Q: What does LDA give for intermetallic ScZrRuCu [P4mm] (remark: doubtful)?
A: The average Fermi velocity is 3.616 10⁵ m/s.

Q: What does HSE give for Ba2CdO3 [C2/c]?
A: The theoretical energy band gap is 3.48 eV.